DFT results

With r2SCAN, we obtain for monoclinic Sr4Mg4Ga3Sn (space group Pm, #6) a mean distance from Sn to its 9 nearest neighbours of 3.242 Å and a mean distance from Ga to its 9 nearest neighbours of 3.189 Å.
Calculations on monoclinic Hf8Co4Sn3Sb (space group Cm, #8) with r2SCAN yield a mean distance from Sn to its 9 nearest neighbours of 2.915 Å and a mean distance from Sb to its 9 nearest neighbours of 2.915 Å.
Calculations on Zr6SnGeSi2 (space group Amm2) with r2SCAN yield a mean distance from Sn to its 9 nearest neighbours of 2.923 Å.